Simulation summary

Task: estimate the GGA-PBEsol result for the (101) facet of PtIn2 (I4/mcm, #140) (10.6 Å thick film).
Answer: surface energy 0.91 J/m^2

Task: estimate the r²SCAN result for the neutral point defect V_Al (4-fold site) in La2Pd4GaAl3 (C222, #21) (30-site supercell).
Answer: density of electronic states g(E) within roughly 0.4 eV on either side of the Fermi level 0.641 states/eV per atom

Task: estimate the r²SCAN-L result for a neutral Rh-on-Ge antisite in RhPtGe (F-43m) (24-atom cell).
Answer: density of electronic states g(E) within roughly 0.4 eV on either side of the Fermi level 0.569 states/eV per atom

Q: What does r²SCAN give for the point defect In_Zn in NiZnAs (F-43m, #216) (on 1 of 8 sublattice sites)?
A: The lattice parameter along the a axis is 5.664 angstrom, the mean dopant–neighbour distance over the 4 closest atoms is 2.525 angstrom and the relative change in volume per atom is 2.752 %.

Q: What does PET-OMAD-S (machine-learned potential) give for Hf4RuZn3 (P4/mmm, #123)?
A: The G_Hill is 51.81 GPa, the isotropic Young's modulus in the Voigt–Reuss–Hill (VRH) scheme is 137.2 GPa, the elastic tensor component C11 is 180.1 GPa, the elastic tensor component C12 is 106.0 GPa, the elastic tensor component C13 is 112.6 GPa and the elastic tensor component C33 is 152.1 GPa.

Task: estimate the PBEsol+SOC result for B substituting for Te in TeO3 (R-3c) (1 in 8).
Answer: total spin magnetic moment of the cell 1 μB, maximum local spin moment 0.378 μB and largest orbital moment magnitude on any atom 0.000 μB

Q: What does vdW-DF2 give for the neutral point defect V_Mg (site 1 of 3) in Mg3Cd3Se4Te2 (P1, #1) (24-atom supercell, referenced to the pure elements) (remark: doubtful: it includes the strain energy of another functional's geometry)?
A: The defect formation energy is 4.09 eV.

Q: What does r²SCAN give for Ti substituting for Ta in TaW4Mo (P21/m) (1 in 4)?
A: The lattice parameter along the a axis is 5.498 angstrom, the unit-cell parameter b is 4.492 angstrom, the lattice constant c is 7.800 angstrom, the mean dopant–neighbour distance over the 8 closest atoms is 2.763 angstrom and the relative change in volume per atom is -0.559 %.